Computed values

Compound, Case, Functional, Remark, Result
silicon dangling bond (three carbon neighbors) with added fluorine near the interface between SiO2 and the polar faces of 4H-SiC, "at a depth of 0.8 Å in 4H-SiC, measured from interface 1 between its Si face (0001) and SiO2", hybrid DFT (HSE06), "one site in one model; the site was built around H, so may be tight; a lower structure may be missing; not checked against measurements", "ΔE_pass (molecular F2 reference, E_F at 4H-SiC midgap, negative if exothermic) -4.93 eV; passivation reaction energy (negative if exothermic) from HF, releasing 1/2 H2 (Fermi level at mid-gap of 4H-SiC) -2.03 eV"
the aqueous oxidation of the Ge-Si bond of GeH2(SiH3)-SiH3 (a cluster model of SiGe) by peracetic acid with HF, "3 further explicit waters, etchant at 1 mol/L, its parts already together, one-step oxidation", PBE0-D3(BJ)/SMD//B3LYP-D4, this method missed its lab check; the change with temperature is unreliable; ωB97M-V's barriers for Ge and SiGe are far above those from measured etch rates, "log₁₀(k_TST/s⁻¹) per bond (80 °C, [preassociated etchant] = 1 M) -2.9"
Cl⁻ + MoCl3I⁺ ion-pair channel of gas-phase MoCl4I under electron impact, -, B2GP-PLYP-D3(BJ)//ωB97X-D3(BJ), not checked against measurements, thermochemical threshold at 0 K 6.81 eV
an O vacancy near the interface of SiO2 on the polar faces of GaN, "1.2 Å into the amorphous SiO2 from interface 1, the Ga face, (0001), of GaN against SiO2, total charge +1, reaction: H in the O vacancy → the vacancy + H on a nearby anion", HISS + transition-state theory with a kT/h prefactor, one path at one site in one model; the products have a lower arrangement; not checked against measurements, "log10 k_r (s⁻¹, ZPE-corrected, T = 125 °C) -4.7; log10 k_r (s⁻¹, ZPE-corrected, T = 400 °C) 2.7"